Computed values

We ran MACE-MPA-0 (machine-learned potential) on SrCa₅O₆ (C2/m, #12) and found that its formation enthalpy is -3.0 eV/atom.

We ran PBEsol on a lanthanum substitutional on strontium (site 3 of 3) in Sr₅Au₄Ge (P4/mmm, #123) (site fraction 1/20) (remark: doubtful) and found that its ΔE_sub is -0.3 eV.

When the (0 0 1) surface of IrSb₂ (P2₁/c, #14) (6.1 Å thick film) is calculated with N12-SX (remark: doubtful), the workfunction is 4.0 eV.

When the (1 0 0) surface of LaScP (I4/mmm, #139) (6.3 Å thick film) is calculated with r²SCAN+SOC, the D(E) averaged from about 0.2 eV below to about 0.2 eV above E_F is 1.064 states/eV per atom.

We ran LDA on Zr4GaSnC2 (P-6m2) and found that its D(E) averaged from about 0.4 eV below to about 0.4 eV above E_F is 0.326 states/eV per atom.

When Sr₂NiPt₃SiGe₃ (P4̄m2, #115) is calculated with PBEsol, the mean atomic volume is 19 Å³/atom.

When the (0 1 0) surface of MgLa₂IrO₆ (P2₁/c, #14) (5.6 Å thick film) is calculated with PBEsol, the surface formation energy is 1.5 J m⁻².

When the (1 0 0) surface of In₂Te (Cmcm, #63) (8.7 Å thick film) is calculated with SCAN+rVV10, the D(E) averaged from about 0.2 eV below to about 0.2 eV above E_F is 0.325 states/eV per atom.

When the (1 1 0) surface of YRhPdZn (F4̄3m, #216) (9.1 Å thick film) is calculated with LDA, the workfunction is 3.4 eV.

When a neutral Cd vacancy (site 2 of 4) in Cd4Hg3S6Se (R3m) (42-atom cell) is calculated with PBE0 (remark: doubtful: a hybrid seldom loses a moment, so this one has probably kept a false state from its start), the theoretical widest gap in the density of states around E_F is 0.831 eV, the theoretical energy of the lowest unoccupied state relative to the highest occupied state is 0.000 eV, the total spin magnetic moment of the cell is 0.000 Bohr magnetons and the max. atomic spin moment m_s is 0.120 Bohr magnetons.

We ran MACE-MPA-0 (machine-learned potential) on a chromium substitutional on ruthenium in CsCl-type RuSi (site fraction 1/16) and found that its ΔE_sub is 1.3 eV.

When In substituting for Ge in Mg2GeO4 (Fd-3m) (1 in 8) is calculated with LDA (remark: doubtful: it includes the strain energy of another functional's geometry), the ΔE_sub is 3.4 eV.